Computed values

Formula; System; Method; Remark; Result
a 6-atom Cu cluster on Co(0001); lowest heaped or upright form; RPBE; -; "minimum intra-cluster Cu-Cu bond length 2.42 angstrom; closest contact with a surface Co atom 2.40 angstrom; cluster charge by Bader (QTAIM) partitioning -0.13 e; Hirshfeld-partitioned net spin moment on the supported cluster 0.4 Bohr magnetons; adhesion energy of the cluster to the support, without cluster relaxation energy (positive = attractive) 6.71 eV"
copper cluster (n = 5) on a bare alpha-phase Al2O3(0001) substrate; minimum-energy surface-parallel geometry; r²SCAN+rVV10; the flat form isn't level; "minimum intra-cluster Cu-Cu bond length 2.34 angstrom; closest contact with a surface O atom 2.07 angstrom; cluster charge by Bader (QTAIM) partitioning 0.01 e; Hirshfeld-partitioned net spin moment on the supported cluster 0.5 Bohr magnetons; adhesion energy of the cluster to the support, without cluster relaxation energy (positive = attractive) 4.84 eV"